DFT results

Task: estimate the r²SCAN+rVV10 result for cubic Mg$_3$NF$_3$(100) covered by tetragonal CoPt(001) (remark: this method failed a lab check: work of separation).
Answer: ideal work of separation (W$_{sep}$) 1.37 J m⁻²

Task: estimate the r²SCAN+rVV10 result for tetragonal zirconium monosulfide (001) covered by monoclinic niobium diantimonide (20$\bar{1}$).
Answer: ideal work of separation (W$_{sep}$) 1.00 J m⁻², smallest cross-interface atomic separation 3.15 Å and Φ(NbSb$_2$) − Φ(ZrS) 1.52 eV

Q: What does r²SCAN+rVV10 give for Pbcm PbO(100) on P63/mmc LiO(0001)?
A: The ideal work of separation (W$_{sep}$) is 0.393 J m⁻², the smallest cross-interface atomic separation is 2.75 Å and the interface dipole potential step ΔV is 0.279 eV.

Task: estimate the r²SCAN+rVV10 result for P2/c ZnWO4(010) on Fmmm Cs2P3(001).
Answer: ideal work of separation (W$_{sep}$) 0.293 J m⁻², smallest cross-interface atomic separation 3.29 Å and interface dipole potential step ΔV 2.74 eV